At the r2SCAN meta-GGA level, a (110) slab of RhMnHf₂ (P4/mmm, #123) (4.5 Å thick film) shows a D(E) averaged from about 0.2 eV below to about 0.2 eV above EF of 0.793 states/eV per atom, a spin polarization P close to the Fermi level of -31.65 % and a largest atomic spin magnetic moment of 3.217 Bohr magnetons.